First-principles data

PH3 adsorbed on monolayer WSe2 (freestanding), intact molecule, surface coverage 0.66 nm^-2 by r2SCAN+rVV10 → shortest nonbonded distance from adsorbate P to surface Se 3.57 Å, largest change in P-H bond length on adsorption 0.002 Å